{"compound": "ScTaO4 (scandium orthotantalate)", "space_group": "Pmn21, #31", "method": "SevenNet-l3i5 (machine-learned potential)", "shear modulus (Hill average) [GPa]": 24.14, "Young's modulus (Hill average) [GPa]": 67.41, "Poisson's ratio (Hill average)": 0.396, "longitudinal speed of sound in a polycrystal [km/s]": 5.905, "transverse speed of sound in a polycrystal [km/s]": 2.447, "elastic Debye temperature [K]": 304.2}